crystal & space group & theory & lightness (L*) & colour parameter a* & colour coordinate b* & chroma (C*$_{ab}$) \\
\hline
Ti2PdSi2 & P4/mbm & r2SCAN & 75 & 2 & 4 & 4 \\
Sr$_{2}$Ag$_{2}$Al & Fdd2 & r2SCAN & 86 & -1 & 4 & 4 \\
Ag$_{3}$Zn$_{7}$ & C2/m & r2SCAN & 90 & 1 & 0.00 & 1 \\
SrAgGa$_{2}$ & R$\bar{3}$m & r2SCAN & 73 & 3 & 7 & 7 \\
VFe$_{5}$ & P4/mmm & r2SCAN & 78 & 3 & 0.00 & 3 \\
Fe$_{2}$Co & Cmmm & r2SCAN & 79 & 0.00 & 2 & 2 \\
ScPd$_{2}$Au$_{8}$ & C2/m & r2SCAN & 81 & 0.00 & 2 & 2 \\
Sc$_{4}$RhIr$_{3}$ & I4/mmm & r2SCAN & 78 & 3 & 26 & 27 \\